{"formula": "BaSrPt2O6", "sg": "P3m1", "xc": "DFT-PBEsol", "m_e* [m_e]": 2.55}